compound; space group; case; functional; remark; eigenvalue of A(²⁹Si) closest to zero [MHz]; ²⁹Si principal hyperfine coupling constant (intermediate in magnitude) [MHz]; ²⁹Si A-tensor eigenvalue of greatest magnitude [MHz]
diamond cubic Si; Fd-3m; N on Si's site next to a vacancy of Si, charge 0, spin 1/2, about Cs symmetry, nucleus: Si with 4 Si at 2.35 to 2.37 Å, 3.82 Å from the atom with the most spin, mean of 2 alike; HSE06; the isotropic part lacks core polarization; -24.1; -25.1; -38.5